DFT results

At the rev-vdW-DF2 level, HfZr<sub>2</sub>S<sub>6</sub> [#164] ([1-100], [11-20] shear strain component = +0.75%) (remark: doubtful) shows a m<sub>e</sub>* of 0.59 m_e.

At the rev-vdW-DF2 level, SnWSe4 [P2/m] (at 3 GPa) (remark: doubtful) shows a lattice parameter a of 5.568 angstrom and a relative volume change of -6.470 %.

According to rev-vdW-DF2, PtAu<sub>3</sub> [#221] (at the lattice parameters of Ru<sub>3</sub>Pt) has a B<sub>0</sub> of 483 GPa.

At the DFT-PBE level, Mg<sub>4</sub>PdZn [#12] (-1% strain applied along the [010] axis) shows an average volume per atom of 18.6 Å³/atom.